DFT results

Compound & Symmetry & Functional & Result \\
\hline
triclinic Na₃H₅Se₄O₁₆ & No. 2 & r²SCAN & hole mass (at 18° from b) 18 m_e; hole mass (at 3° from a) 27 m_e; hole mass (at 8° from the normal to the ab plane) 45 m_e \\
tetragonal LaMg₂NiAl & No. 123 & r²SCAN & volume 21.5 Å³/atom \\